Simulation summary

ordered AgCl₀.₅Br₀.₅ [R3̄m, #166] (+3% biaxial strain in the (0001) plane, other dimensions held) was studied in revPBE+D3(BJ), where its energy relative to the unstrained structure equals 11.63 meV per atom and its mean biaxial stress (tension positive) equals 2.612 GPa.
NbBiP₂I₂ [P2/m, #10] (on the lattice of InNbP2I2) was studied in PBE+D3(BJ), where its DOS within ~0.2 eV of E_F equals 0.467 states/eV per atom.
An ultrathin sheet of GeBi₂Te₄ (-0.5% uniaxial strain in its plane, at right angles to a shortest lattice vector) was studied in DFT-PBE (remark: doubtful), where its electron affinity equals 4.28 eV.
MoW₂NbC₄ [Cmm2, #35] was studied in MACE-MPA-0 (machine-learned potential), where its cell volume per atom equals 10.6 Å³/atom.
Mn₂CrCu₆F₁₈ [P3̄m1, #164] was studied in PBE+U, where its formation enthalpy equals -2.18 eV per atom.
Li2AgSb [Fm-3m] was studied in DFT-r2SCAN, where its formation enthalpy equals -0.43 eV per atom.
Within PET-OMat-S+D3(BJ) (machine-learned potential), TaSbO₅ [I4mm, #107] (remark: without LO-TO splitting) is found to have a highest phonon wavenumber at q = 0 (without LO–TO splitting) of 1002 cm⁻¹.
Within revTPSS, SnWGe₂O₈ [P2/m, #10] (remark: doubtful: it includes the strain energy of another functional's geometry) is found to have a formation enthalpy of -1.66 eV per atom.